Calculated properties

Formula, Symmetry, Case, Theory, Distance between the Si-Si neighbours that the load stretches most (at 0% tensile strain) [Å], Distance between the Si-Si neighbours that the load stretches most (at 1% tensile strain) [Å], Distance between the Si-Si neighbours that the load stretches most (at 2.5% tensile strain) [Å], Distance between the Si-Si neighbours that the load stretches most (at 5% tensile strain) [Å], Distance between the Si-Si neighbours that the load stretches most (at 7.5% tensile strain) [Å], Distance between the Si-Si neighbours that the load stretches most (at 10% tensile strain) [Å]
TiSi2, Cmcm, "C49 structure, axes a < c < b, in tension along [100], other stresses relaxed", r2SCAN, 2.507, 2.516, 2.530, 2.554, 2.578, 2.603